Crystal  Case  Functional  Remark  Result
interstitial Cl near the a-HfO2/a-In3GaZn2O8 interface  in a-In3GaZn2O8, 0.3 Å from interface 2, nearest neighbours 1 O + 1 Zn (q = +1) and 2 Hf + 1 Zn (q = -1)  HISS  one site in one model; a metastable level in HSE06; includes a wider rearrangement of the stack; the defect moves or rebonds away from this site; not converged with the cell's size; the same calculation in HSE06 missed its lab check  transition level above valence band of amorphous In3GaZn2O8 (0/-1) 1.28 eV
encounter complex in the gas-phase protolytic reaction of Ti(CH3O)2Br2 with CH3OH yielding Ti(CH3O)3Br and HBr  singlet spin state  PBE0-D3(BJ)//ωB97X-D3(BJ)  not checked against measurements  enthalpy at 298 K relative to the separated reactants -48.6 kJ/mol
CH2CC(ads) → CHCC(ads) + H(ads) on Al/Cu-terminated θ-CuAl2(101)  -  harmonic transition-state theory on rev-vdW-DF2  this method missed its lab check on barriers; the surface itself rearranges; the barrier may be far too high, as the path may not begin at the reactant's lowest pose  log10 of the forward rate constant in s⁻¹ (200 °C) -0.3; log10 of the forward rate constant in s⁻¹ (300 °C) 2.2; log10 of the forward rate constant in s⁻¹ (400 °C) 3.9; log10 of the backward rate constant in s⁻¹ (300 °C, per site at unit coverages) 4.1
gas-phase ligand exchange Ir(hfac)(CO)2 + SiH3N(CH3)2 → Ir(N(CH3)2)(CO)2 + SiH3OC(CF3)(CHC(CF3)(O))  hfac: hexafluoroacetylacetonate  ωB97M-V//ωB97X-D3(BJ)  -  Eckart tunneling factor at the highest transition state (100 °C) 1; Eckart tunneling factor at the highest transition state (200 °C) 1; Eckart tunneling factor at the highest transition state (300 °C) 1; Eckart tunneling factor at the highest transition state (400 °C) 1
reaction Cu(P(CH3)3)(Cp)* → Cu(Cp)* + P(CH3)3* on Cu(111)  -  rev-vdW-DF2  -  Cu-P distance in the transition state (breaking bond) 2.50 Å; magnitude of the transition state's imaginary frequency (rigid slab) 68 cm-1; net Bader charge on the adsorbate in the transition state 0.06 e; zero-point correction to the forward barrier 0.02 eV
*COOH → *CO2 + *H over Rh(100)  -  r2SCAN+rVV10//rev-vdW-DF2  not checked against measurements  reaction energy (each species adsorbed separately) 0.01 eV
m-ZrO2  point defect Ir_{Zr}, net magnetization 1 μB (q = -2), 0 μB (q = -3)  DFT-r2SCAN  one charge is never the lowest (negative U)  mass-weighted displacement ΔQ between the charge states (-2/-3) 1.88 amu^½ Å; largest displacement of an atom between the charge states (-2/-3) 0.08 Å
Si  Mn_{i}-Au_{Si} complex, net magnetization 4 μB (q = 0), 5 μB (q = -1)  HISS  from an extrapolated curve; such barriers missed their lab check, and real ones can be far lower  classical capture barrier from the configuration-coordinate curves (hole capture at charge -1) 1.83 eV